PBEsol gives hexagonal CsEuTe2 in P63/mmc (+2.4% [0001] uniaxial strain) a lattice parameter a of 4.552 Å, a lattice constant c of 17.87 Å, a volumetric mass density of 5.594 g/cc, a mean nearest-neighbour distance of 3.310 Å, a shortest Cs–neighbor distance in the first coordination shell of 3.789 Å and a maximum distance from Cs to its first-shell neighbors of 3.789 Å.